Cmcm La3TaO7(001) on F-43m InSb(110) by r2SCAN+rVV10 with HSE06 band edges => valence offset (film less substrate) -2.86 eV, conduction offset (film less substrate) 1.97 eV
KPrO2 (10-14) covered by MoO3 (100) by r2SCAN+rVV10 with HSE06 band edges (remark: 4f levels left out) => valence offset (film less substrate) -1.92 eV, conduction offset (film less substrate) -3.75 eV
Si3Ge (112) [diamond structure (110)] covered by SiGe (110) by r2SCAN+rVV10 with HSE06 band edges => valence offset (film less substrate) 0.215 eV, conduction offset (film less substrate) 0.399 eV
Sr4As2O (001) covered by Sr2Sn (101) by r2SCAN+rVV10 with HSE06 band edges => valence offset (film less substrate) 1.05 eV, conduction offset (film less substrate) -0.166 eV
SnO2 (101) covered by CsN3 (110) by r2SCAN+rVV10 with HSE06 band edges => valence offset (film less substrate) 2.29 eV, conduction offset (film less substrate) 4.84 eV
InGaZnO4 (11-20) covered by ScVO4 (101) by r2SCAN+rVV10 with HSE06 band edges => valence offset (film less substrate) -1.07 eV, conduction offset (film less substrate) 0.0789 eV
Si (110) covered by KHgF3 (110) by r2SCAN+rVV10 with HSE06 band edges => valence offset (film less substrate) -1.86 eV, conduction offset (film less substrate) -0.810 eV
K2SO4 (001) covered by AlGaN2 (100) [wurtzite (11-20)], coincidence cell 2 by r2SCAN+rVV10 with HSE06 band edges => valence offset (film less substrate) 1.84 eV, conduction offset (film less substrate) -1.35 eV
MoO3 (100) covered by Sr2GeSe4 (100) by r2SCAN+rVV10 with HSE06 band edges => valence offset (film less substrate) 2.49 eV, conduction offset (film less substrate) 1.92 eV
BeO (11-20) covered by NiBr2 (0001) by r2SCAN+rVV10 with HSE06 band edges => valence offset (film less substrate) 1.24 eV, conduction offset (film less substrate) -5.07 eV
F-43m InAs(111)A on Fm-3m Na2Se(111), fit 2 by r2SCAN+rVV10 with HSE06 band edges => valence offset (film less substrate) 1.98 eV, conduction offset (film less substrate) -0.673 eV
Fm-3m K2Te(111) on P63/mmc Al5C3N(0001) by r2SCAN+rVV10 with HSE06 band edges => valence offset (film less substrate) -0.422 eV, conduction offset (film less substrate) 0.0583 eV
CaSnF6 (01-12) covered by Ta3N5 (001) by r2SCAN+rVV10 with HSE06 band edges => valence offset (film less substrate) 5.89 eV, conduction offset (film less substrate) 0.156 eV
BaSnO3 (110) covered by AgCoO2 (10-10) by r2SCAN+rVV10 with HSE06 band edges => valence offset (film less substrate) 1.40 eV, conduction offset (film less substrate) 1.61 eV
F-43m BeTe(100) on C2/c Ba2ZnO3(001) by r2SCAN+rVV10 with HSE06 band edges => valence offset (film less substrate) 2.59 eV, conduction offset (film less substrate) 0.507 eV
TlErS2 (0001) covered by Ge2As2Te5 (0001) by r2SCAN+rVV10 with HSE06 band edges (remark: 4f levels left out) => valence offset (film less substrate) -0.293 eV, conduction offset (film less substrate) -1.65 eV
R-3 MgPSe3(0001) on Pbam Ca2SnO4(010) by r2SCAN+rVV10 with HSE06 band edges => valence offset (film less substrate) -0.0537 eV, conduction offset (film less substrate) -1.53 eV
V2O5 (001) covered by hexagonal MoTe2 (0001) by r2SCAN+rVV10 with HSE06 band edges => valence offset (film less substrate) 2.15 eV, conduction offset (film less substrate) 0.525 eV
CuInSe2 (110) covered by LaYO3 (001), coincidence cell 2 by r2SCAN+rVV10 with HSE06 band edges => valence offset (film less substrate) -1.66 eV, conduction offset (film less substrate) 3.96 eV
GaGeTe (0001) covered by Ge (111) by r2SCAN+rVV10 with HSE06 band edges => valence offset (film less substrate) 0.0917 eV, conduction offset (film less substrate) -0.0413 eV
RbTbS2 (10-14) covered by VS4 (11-1) by r2SCAN+rVV10 with HSE06 band edges (remark: 4f levels left out) => valence offset (film less substrate) 0.110 eV, conduction offset (film less substrate) -1.46 eV
GaAs (110) covered by HfPdSn (110) by r2SCAN+rVV10 with HSE06 band edges => valence offset (film less substrate) 0.295 eV, conduction offset (film less substrate) -0.431 eV
SrP (10-10) covered by CaZrO3 (010), coincidence cell 2 by r2SCAN+rVV10 with HSE06 band edges => valence offset (film less substrate) -3.78 eV, conduction offset (film less substrate) 0.713 eV
CuGaS2 (110) covered by CaTiO3 (001), coincidence cell 2 by r2SCAN+rVV10 with HSE06 band edges => valence offset (film less substrate) -2.88 eV, conduction offset (film less substrate) -1.14 eV